PET-OMat-S (machine-learned potential) gives BiAsFeAlO6 [R3, No. 146] (remark: doubtful: the cell and its end members may not have kept one structure) an alloy formation enthalpy from the R3 parent compounds Bi2FeAlO6 and As2FeAlO6 of 21.88 meV/atom.